Simulation summary

ωB97M(2) with measured sublimation enthalpies and rev-vdW-DF2's formation energy of the solid run on reaction 1/2 [ScCl3]2(g) + 12 Al(CH3)2Cl(g) → Al3Sc(s) + 6 Al(CH3)Cl2(g) + 3 AlCl(g) + 18 CH3(g) (remark: the same calculation in ωB97M-V missed its lab check) finished: reaction enthalpy at 298 K = 37.19 eV
ωB97M(2) with measured sublimation enthalpies and rev-vdW-DF2's formation energy of the solid run on reaction CoCp(CO)2(g) + 2 SiH4(g) → CoSi2(s) + CH3CCH(g) + C2H2(g) + 2 CO(g) + 7/2 H2(g) (remark: the same calculation in ωB97M-V missed its lab check) finished: reaction enthalpy at 298 K = 4.15 eV
ωB97M(2) with measured sublimation enthalpies run on the reaction Co(acac)2(g) + 6 HCOOH(g) → Co(s) + 16 CO(g) + 13 H2(g), acac: acetylacetonate (remark: the same calculation in ωB97M-V missed its lab check) finished: reaction enthalpy at 298 K = 13.42 eV
ωB97M-V with measured sublimation enthalpies run on reaction W(C₆H₆)₂(g) + 6 O₂(g) → W(s) + C₆H₆(g) + 6 CO₂(g) + 3 H₂(g) (remark: this method missed its lab check) finished: reaction enthalpy at 298 K = -27.51 eV